Relaxed structures from a DFT study of In on Ga's site at the P core of the 30° Shockley partial in GaP (F-43m)

They can include metastable forms and reference structures, such as a clean host or a free molecule. Learned potentials proposed many of the starting structures, and made any amorphous part.

The host after the guest has left (288 Ga and 288 P atoms), relaxed in r2SCAN:
576
Lattice="20.6184 -18.908 0.9328 19.5518 18.908 -0.8187 0 0 15.4207" pbc="T T T"
P 12.016 9.036 -0.344
Ga 27.628 9.866 -0.267
P 16.528 5.89 -0.175
Ga 25.437 6.699 -0.189
P 18.741 9.035 -0.157
P 25.417 9.052 -0.194
Ga 14.258 9.813 -0.227
P 14.284 12.184 -0.206
P 21.072 2.746 -0.059
Ga 16.578 3.527 -0.108
Ga 23.279 3.542 -0.083
P 23.226 5.898 -0.136
Ga 18.756 6.674 -0.141
Ga 20.968 9.824 -0.148
P 20.981 12.184 -0.118
Ga 16.528 12.964 -0.13
Ga 23.209 12.979 -0.141
P 23.25 15.337 -0.071
P 16.586 15.329 -0.049
Ga 18.835 16.129 -0.02
P 12.28 -0.411 0.116
Ga 14.484 0.382 0.058
Ga 21.191 0.388 0.057
Ga 25.837 -2.757 0.243
Ga 12.423 -2.758 0.266
P 28.169 -6.683 0.391
P 30.422 -3.469 0.392
Ga 10.27 -5.874 0.456
Ga 30.407 -5.869 0.483
P 10.221 -3.523 0.461
P 8.068 -6.702 0.581
Ga 5.93 -2.774 0.695
Ga 32.695 -2.784 0.78
P 6.096 -0.412 0.835
Ga 3.9 0.395 0.911
P 32.959 -0.408 1.099
P 39.609 -0.41 1.068
Ga 37.42 0.404 1.116
P 4.08 2.761 1.152
Ga 6.348 3.529 1.225
P 6.391 5.899 1.319
Ga 33.221 3.645 1.395
Ga 30.98 0.643 1.509
P 33.214 5.977 1.458
Ga 8.646 6.644 1.495
P 10.951 2.681 1.621
P 30.993 2.923 1.592
Ga 28.761 6.741 1.621
P 28.749 9.082 1.638
Ga 10.894 9.837 1.56
Ga 13.182 3.499 1.734
P 13.154 5.873 1.659
P 26.56 5.92 1.733
Ga 15.388 6.663 1.737
P 15.383 9.032 1.714
Ga 24.3 9.829 1.743
P 17.721 2.745 1.838
Ga 26.592 3.569 1.774
P 19.883 5.89 1.794
Ga 22.102 6.68 1.788
P 22.081 9.036 1.776
Ga 17.618 9.816 1.767
P 17.639 12.181 1.797
P 24.302 12.181 1.775
Ga 19.874 12.971 1.818
P 24.404 2.75 1.851
Ga 19.938 3.531 1.853
P 19.927 15.333 1.895
Ga 22.164 16.137 1.879
P 15.641 -0.402 1.992
P 22.345 -0.402 1.988
P 28.994 -0.387 1.981
Ga 11.11 0.334 2.038
Ga 17.846 0.387 1.97
Ga 24.552 0.395 1.965
P 18.012 -16.138 2.109
Ga 20.247 -15.343 2.084
P 20.242 -3.542 2.108
Ga 15.756 -2.757 2.117
Ga 22.463 -2.761 2.117
P 20.302 -12.982 2.161
Ga 15.886 -12.163 2.208
Ga 22.54 -12.199 2.175
P 15.876 -9.815 2.235
P 22.557 -9.834 2.203
Ga 24.795 -9.06 2.249
Ga 18.099 -9.035 2.198
P 18.074 -6.681 2.181
P 24.788 -6.69 2.224
Ga 13.605 -5.899 2.246
Ga 20.297 -5.9 2.172
P 13.551 -3.549 2.191
P 26.993 -3.535 2.212
Ga 11.414 -9.033 2.346
Ga 27.024 -5.91 2.295
Ga 29.236 -2.756 2.269
P 29.28 -9.876 2.392
P 11.39 -6.687 2.36
P 31.529 -6.682 2.448
Ga 6.967 -5.931 2.533
Ga 9.174 -2.753 2.477
Ga 33.781 -5.932 2.644
P 6.98 -3.593 2.602
P 33.825 -3.556 2.719
Ga 36.092 -2.784 2.813
P 2.76 -0.401 2.833
Ga 7.198 0.376 2.805
Ga 0.559 0.399 2.892
P 36.258 -0.41 3.013
P 9.261 -0.534 3.107
Ga 34.09 0.453 3.07
P 7.455 2.73 3.167
P 34.25 2.801 3.307
Ga 32.106 6.741 3.407
Ga 9.747 3.425 3.474
Ga 29.847 3.657 3.547
P 9.766 5.826 3.458
P 29.879 5.984 3.539
P 12.013 9.031 3.513
Ga 12.004 6.643 3.56
Ga 14.253 9.814 3.629
Ga 27.631 9.844 3.583
P 14.356 2.722 3.696
P 27.697 2.786 3.718
Ga 16.577 3.523 3.746
P 16.527 5.886 3.679
P 23.225 5.895 3.715
Ga 18.755 6.671 3.714
Ga 25.435 6.695 3.666
P 18.739 9.032 3.697
P 25.416 9.044 3.66
Ga 20.966 9.821 3.707
P 14.276 12.19 3.651
P 20.977 12.18 3.738
Ga 16.521 12.966 3.723
Ga 23.203 12.975 3.716
P 21.073 2.744 3.789
Ga 23.277 3.54 3.77
P 16.571 15.334 3.805
P 23.241 15.333 3.791
Ga 18.82 16.131 3.831
P 19.002 -0.402 3.898
P 25.663 -0.407 3.925
Ga 14.536 0.363 3.93
Ga 21.204 0.387 3.893
Ga 27.836 0.446 3.88
P 21.338 -16.141 4.004
Ga 23.587 -15.353 4.018
P 16.899 -3.547 4.041
Ga 19.109 -2.759 4.02
P 12.346 -0.423 3.993
Ga 16.932 -15.329 4.053
P 16.969 -12.972 4.124
P 23.646 -12.988 4.103
Ga 19.199 -12.188 4.095
P 19.207 -9.829 4.123
Ga 21.438 -9.048 4.126
P 21.42 -6.687 4.108
Ga 16.952 -5.901 4.107
Ga 23.651 -5.912 4.137
P 23.602 -3.548 4.066
Ga 12.447 -2.773 4.136
Ga 25.83 -2.768 4.107
Ga 25.893 -12.216 4.172
P 12.542 -9.831 4.245
P 25.915 -9.843 4.192
Ga 14.761 -9.04 4.172
P 14.737 -6.692 4.157
Ga 28.16 -9.07 4.296
P 28.165 -6.685 4.252
Ga 10.301 -5.952 4.338
Ga 30.405 -5.882 4.347
P 30.421 -3.482 4.269
P 8.076 -6.725 4.436
P 10.27 -3.622 4.364
Ga 5.916 -2.77 4.557
Ga 32.692 -2.776 4.646
P 6.036 -0.404 4.718
Ga 3.854 0.397 4.797
P 39.567 -0.405 4.906
P 32.929 -0.398 4.968
Ga 37.367 0.406 4.968
P 4.067 2.762 5.016
Ga 6.336 3.531 5.085
P 6.385 5.899 5.18
Ga 33.21 3.641 5.272
P 33.208 5.973 5.322
Ga 8.642 6.642 5.35
Ga 10.892 9.836 5.417
Ga 30.954 0.644 5.452
P 10.933 2.646 5.478
P 30.979 2.926 5.473
P 13.146 5.855 5.513
Ga 28.753 6.735 5.489
P 28.749 9.071 5.492
Ga 13.179 3.474 5.585
P 19.886 5.889 5.648
P 26.552 5.917 5.589
Ga 15.383 6.654 5.59
Ga 22.104 6.676 5.643
P 15.378 9.024 5.566
P 22.078 9.031 5.631
Ga 17.614 9.81 5.62
Ga 24.297 9.818 5.598
P 17.633 12.175 5.648
P 24.293 12.168 5.629
P 17.733 2.743 5.689
P 24.39 2.747 5.706
Ga 19.947 3.531 5.707
Ga 26.577 3.569 5.651
Ga 19.866 12.966 5.671
P 19.911 15.328 5.744
Ga 22.142 16.134 5.732
P 15.717 -0.413 5.838
P 22.316 -0.408 5.84
Ga 17.901 0.388 5.82
Ga 24.511 0.392 5.826
Ga 20.235 -15.343 5.94
P 28.964 -0.395 5.854
Ga 11.149 0.304 5.922
P 17.997 -16.138 5.969
P 20.295 -12.982 6.016
Ga 22.533 -12.199 6.031
P 18.071 -6.685 6.037
Ga 20.293 -5.904 6.027
P 13.595 -3.578 6.036
P 20.237 -3.546 5.962
Ga 15.79 -2.769 5.97
Ga 22.455 -2.766 5.972
Ga 15.881 -12.167 6.068
P 15.873 -9.819 6.092
P 22.552 -9.835 6.059
Ga 24.79 -9.061 6.11
Ga 18.096 -9.039 6.054
P 24.782 -6.693 6.083
Ga 13.629 -5.928 6.099
P 26.983 -3.538 6.075
Ga 29.226 -2.762 6.143
P 29.278 -9.878 6.25
Ga 11.434 -9.098 6.2
P 11.435 -6.772 6.208
Ga 27.019 -5.913 6.156
P 31.528 -6.684 6.309
Ga 6.96 -5.959 6.381
Ga 9.181 -2.904 6.353
Ga 33.775 -5.919 6.504
P 6.956 -3.619 6.459
P 33.812 -3.541 6.59
Ga 36.079 -2.775 6.671
P 2.699 -0.404 6.686
Ga 0.516 0.403 6.732
Ga 7.067 0.376 6.708
P 36.221 -0.402 6.876
P 9.157 -0.618 7.039
Ga 34.031 0.445 7.003
P 7.457 2.715 7.024
P 34.231 2.8 7.184
Ga 9.76 3.425 7.335
P 9.765 5.822 7.312
Ga 32.099 6.726 7.283
Ga 29.845 3.646 7.447
P 29.869 5.978 7.399
Ga 12.006 6.641 7.412
P 12.013 9.028 7.367
Ga 27.626 9.837 7.435
P 14.373 2.727 7.545
P 16.532 5.888 7.532
Ga 25.434 6.689 7.528
P 25.413 9.038 7.515
Ga 14.253 9.812 7.48
P 14.278 12.185 7.5
P 21.073 2.743 7.649
P 27.686 2.779 7.572
Ga 16.592 3.527 7.596
Ga 23.278 3.537 7.634
P 23.223 5.892 7.572
Ga 18.759 6.672 7.568
P 18.738 9.032 7.551
Ga 20.965 9.818 7.562
P 20.97 12.177 7.591
Ga 16.521 12.963 7.575
Ga 23.195 12.967 7.569
P 23.216 15.322 7.64
Ga 14.616 0.376 7.745
Ga 27.792 0.433 7.738
P 16.574 15.328 7.65
Ga 18.817 16.129 7.683
P 12.458 -0.452 7.786
P 19.006 -0.403 7.771
P 25.619 -0.407 7.768
Ga 21.205 0.386 7.762
P 21.327 -16.14 7.857
Ga 16.912 -15.331 7.915
Ga 23.576 -15.347 7.877
P 16.907 -3.551 7.907
P 23.589 -3.552 7.923
Ga 19.115 -2.76 7.882
P 16.962 -12.974 7.984
P 23.64 -12.984 7.96
Ga 19.191 -12.19 7.953
Ga 25.891 -12.222 8.035
P 19.202 -9.83 7.98
Ga 21.432 -9.051 7.983
Ga 14.761 -9.048 8.035
P 14.743 -6.699 8.023
P 21.414 -6.69 7.965
Ga 16.957 -5.906 7.968
Ga 23.643 -5.914 7.995
Ga 12.495 -2.81 7.97
Ga 25.812 -2.764 7.965
P 12.545 -9.847 8.12
P 25.914 -9.848 8.051
P 28.164 -6.685 8.109
P 30.424 -3.473 8.132
Ga 28.158 -9.07 8.153
Ga 10.327 -6.059 8.156
Ga 30.404 -5.869 8.204
P 10.35 -3.753 8.162
P 8.076 -6.736 8.284
Ga 5.879 -2.782 8.409
Ga 32.692 -2.711 8.523
P 5.917 -0.415 8.586
Ga 3.764 0.409 8.649
P 39.573 -0.408 8.755
Ga 37.388 0.404 8.803
P 32.844 -0.351 8.894
P 4.059 2.763 8.871
Ga 6.345 3.505 8.954
P 6.388 5.88 9.039
Ga 33.163 3.623 9.153
P 33.204 5.963 9.194
Ga 8.643 6.637 9.208
P 9.215 -0.622 9.334
P 10.987 2.676 9.325
P 30.951 2.897 9.335
Ga 28.747 6.753 9.339
P 28.746 9.085 9.347
Ga 10.892 9.837 9.27
Ga 13.212 3.508 9.436
P 13.162 5.878 9.365
P 26.554 5.912 9.448
Ga 15.396 6.666 9.444
P 15.384 9.033 9.42
P 17.732 2.745 9.548
Ga 26.593 3.558 9.52
P 19.887 5.89 9.504
Ga 22.105 6.678 9.5
P 22.081 9.034 9.486
Ga 17.618 9.815 9.476
Ga 24.301 9.825 9.452
P 17.633 12.179 9.504
P 24.301 12.176 9.48
Ga 19.866 12.968 9.527
P 28.881 -0.397 9.647
P 24.397 2.749 9.568
Ga 19.947 3.532 9.564
P 19.906 15.328 9.6
Ga 22.136 16.131 9.589
P 15.698 -0.407 9.706
P 22.316 -0.407 9.709
Ga 11.32 0.341 9.665
Ga 17.889 0.389 9.688
Ga 24.512 0.392 9.691
P 17.998 -16.14 9.819
Ga 20.23 -15.341 9.795
P 20.235 -3.546 9.826
Ga 15.792 -2.763 9.829
Ga 22.453 -2.765 9.833
P 20.293 -12.981 9.872
Ga 15.871 -12.171 9.93
Ga 22.53 -12.198 9.889
P 22.549 -9.836 9.915
Ga 18.094 -9.04 9.914
P 18.071 -6.685 9.901
P 24.776 -6.697 9.938
Ga 20.292 -5.904 9.887
P 13.597 -3.572 9.904
P 26.967 -3.547 9.926
Ga 30.93 0.636 9.946
P 15.872 -9.821 9.956
Ga 24.787 -9.063 9.965
Ga 13.627 -5.923 9.958
Ga 27.01 -5.914 10.01
Ga 9.215 -2.9 10.031
Ga 29.193 -2.727 9.975
P 29.279 -9.882 10.103
Ga 11.433 -9.088 10.07
P 11.432 -6.761 10.082
P 31.532 -6.683 10.161
Ga 6.968 -5.943 10.23
P 6.98 -3.598 10.29
Ga 33.782 -5.924 10.352
P 33.836 -3.554 10.427
Ga 36.102 -2.782 10.523
Ga 7.233 0.327 10.456
P 2.672 -0.409 10.551
Ga 0.497 0.404 10.598
P 36.32 -0.42 10.723
Ga 34.14 0.373 10.795
P 7.513 2.677 10.869
P 34.249 2.757 11.022
Ga 32.097 6.752 11.14
Ga 9.795 3.421 11.193
P 9.776 5.821 11.163
P 12.016 9.032 11.221
Ga 29.879 3.717 11.271
P 29.86 6.034 11.259
Ga 12.011 6.648 11.267
Ga 14.257 9.814 11.336
Ga 27.63 9.853 11.292
P 14.367 2.738 11.404
P 27.728 2.766 11.429
P 16.533 5.891 11.388
P 23.227 5.895 11.429
Ga 18.76 6.674 11.424
Ga 25.438 6.697 11.38
P 18.741 9.035 11.407
P 25.417 9.048 11.371
Ga 20.968 9.823 11.417
P 14.281 12.186 11.355
P 20.977 12.182 11.445
Ga 16.524 12.963 11.435
Ga 23.203 12.977 11.421
P 21.072 2.745 11.508
Ga 16.588 3.529 11.454
Ga 23.279 3.539 11.489
P 16.58 15.327 11.516
P 23.24 15.333 11.486
Ga 18.824 16.128 11.547
P 18.995 -0.399 11.639
P 25.615 -0.406 11.643
Ga 14.542 0.381 11.599
Ga 21.2 0.388 11.628
Ga 27.799 0.388 11.586
P 21.326 -16.139 11.711
Ga 23.576 -15.347 11.734
Ga 19.109 -2.756 11.743
P 12.355 -0.421 11.654
Ga 16.908 -15.338 11.765
P 16.967 -12.979 11.838
P 23.642 -12.984 11.815
Ga 19.193 -12.191 11.809
P 19.204 -9.831 11.837
Ga 21.433 -9.05 11.84
P 21.415 -6.69 11.823
Ga 16.952 -5.897 11.828
P 23.589 -3.552 11.781
P 16.898 -3.542 11.772
Ga 12.458 -2.778 11.812
Ga 25.812 -2.761 11.819
Ga 25.894 -12.223 11.889
P 25.918 -9.848 11.903
Ga 14.76 -9.033 11.894
P 14.737 -6.684 11.888
Ga 23.644 -5.913 11.85
P 12.543 -9.819 11.992
Ga 28.161 -9.066 12.005
P 28.171 -6.68 11.958
Ga 10.303 -5.947 11.994
Ga 30.409 -5.853 12.049
P 10.281 -3.614 11.983
P 30.437 -3.455 11.961
P 8.077 -6.715 12.138
Ga 5.913 -2.762 12.256
Ga 32.728 -2.749 12.357
P 6.022 -0.4 12.382
Ga 31.01 0.633 12.446
Ga 3.84 0.391 12.459
P 39.59 -0.41 12.639
P 33.056 -0.417 12.735
Ga 37.405 0.401 12.682
P 4.075 2.754 12.714
Ga 6.363 3.486 12.792
P 6.396 5.871 12.882
Ga 33.194 3.631 12.966
P 33.217 5.969 13.035
P 30.999 2.879 13.137
Ga 8.647 6.637 13.056
Ga 10.893 9.839 13.123
P 9.079 -0.551 13.248
P 10.979 2.684 13.191
P 13.161 5.881 13.222
Ga 28.75 6.767 13.203
P 28.744 9.102 13.213
Ga 13.198 3.511 13.296
Ga 26.6 3.563 13.336
P 26.558 5.92 13.302
Ga 15.395 6.668 13.3
P 15.386 9.035 13.276
P 22.081 9.036 13.342
Ga 17.621 9.817 13.332
Ga 24.301 9.829 13.307
P 24.3 12.179 13.335
P 17.724 2.747 13.406
P 24.404 2.752 13.423
Ga 19.941 3.532 13.421
P 19.885 5.891 13.361
Ga 22.104 6.68 13.354
P 17.641 12.181 13.361
Ga 19.875 12.972 13.383
Ga 22.164 16.136 13.441
P 29.083 -0.34 13.485
Ga 17.849 0.39 13.544
P 19.927 15.332 13.457
P 15.64 -0.397 13.566
P 22.323 -0.404 13.574
Ga 11.165 0.331 13.556
Ga 24.521 0.395 13.555
P 18.004 -16.14 13.673
Ga 20.236 -15.342 13.651
P 20.299 -12.981 13.727
Ga 22.535 -12.196 13.744
Ga 20.294 -5.901 13.743
P 20.237 -3.543 13.683
Ga 15.761 -2.752 13.687
Ga 22.456 -2.762 13.69
Ga 15.881 -12.164 13.778
P 15.876 -9.814 13.81
P 22.556 -9.832 13.77
Ga 24.794 -9.056 13.816
Ga 18.098 -9.035 13.768
P 18.072 -6.68 13.756
P 24.789 -6.687 13.79
Ga 13.607 -5.894 13.814
P 13.557 -3.543 13.76
P 26.998 -3.527 13.772
Ga 29.228 -2.69 13.806
Ga 11.414 -9.026 13.924
P 11.393 -6.681 13.937
Ga 27.026 -5.9 13.858
Ga 9.166 -2.755 13.915
P 29.28 -9.881 13.955
P 31.531 -6.68 14.01
Ga 6.965 -5.934 14.086
P 6.978 -3.598 14.147
Ga 33.785 -5.936 14.211
P 33.839 -3.567 14.288
Ga 7.262 0.357 14.343
Ga 36.101 -2.781 14.385
P 2.751 -0.404 14.399
Ga 0.557 0.4 14.458
P 36.307 -0.414 14.604
Ga 34.14 0.436 14.642
P 7.49 2.711 14.741
P 34.26 2.791 14.867
Ga 9.773 3.441 15.042
P 9.773 5.836 15.02
Ga 32.1 6.755 14.972
Ga 29.88 3.642 15.061
P 29.882 5.98 15.099
Ga 12.01 6.65 15.124
P 14.354 2.739 15.262
P 27.719 2.788 15.274
Ga 27.893 0.441 15.371
P 18.984 -0.399 15.484
P 25.699 -0.396 15.481
P 21.34 -16.14 15.564
Ga 23.591 -15.354 15.58
Ga 16.93 -15.33 15.618
P 16.888 -3.54 15.619
P 23.608 -3.543 15.633
Ga 19.101 -2.756 15.594
P 16.974 -12.972 15.69
P 23.648 -12.988 15.667
Ga 19.201 -12.187 15.662
Ga 25.899 -12.223 15.731
P 19.211 -9.828 15.69
Ga 14.756 -9.029 15.742
Ga 21.44 -9.046 15.693
P 14.728 -6.679 15.734
P 21.424 -6.685 15.675
Ga 16.945 -5.895 15.678
Ga 23.655 -5.907 15.702
P 12.535 -9.81 15.828
P 25.919 -9.847 15.753
Ga 28.162 -9.069 15.858
